* InGaZnO4 (amorphous, low density, 5.24 g/cm³), O atom (bonded to 1 In, 1 Ga and 2 Zn; 3.27 Å from the defect) at interstitial H (charge -1; as a hydroxyl; nearest metals Ga at 2.5 Å, In at 2.6 Å, In at 2.8 Å, In at 2.8 Å and In at 3.1 Å): HSE06 on r2SCAN geometries (remark: such values missed their lab check; a learned potential made the glass; metals trap two of the electrons, and in HSE06 such forms are almost never as stable as charge +1) electric quadrupole coupling constant C_Q of the O-17 nucleus -2.33 MHz